At the r2SCAN ΔSCF on r2SCAN+rVV10 geometries level, a surface Ta atom (bonded to H and 10 Ta; level with the adsorbate-free surface's top heavy atom; one of 2 alike) beside reacted C2H4 (split into C2H2 (on Ta) and 2 × H (on Ta)) on pristine tantalum (110) substrate (adsorbed at an areal density of 0.81/nm²) (remark: other products may be lower) shows a binding energy of the Ta 4f7/2 photoemission line (zero at the Fermi level, calibrated using one measured line) of 21.93 eV, a Ta 4f7/2 chemical shift referenced to the substrate's own Ta 4f7/2 line of 0.36 eV, an initial-state component of the Ta 4f7/2 binding energy shift with respect to the substrate line of 0.45 eV and a relaxation contribution to the Ta 4f7/2 chemical shift with respect to the substrate peak of -0.09 eV.